PET-OMAD-S (machine-learned potential) predicts that a sheet of Mo2WS3Te3 (remark: doubtful: the cell and its end members may not have kept one structure) has a ΔE_mix vs. isostructural 2D MoSTe and 2D WSTe of -2.094 meV/atom.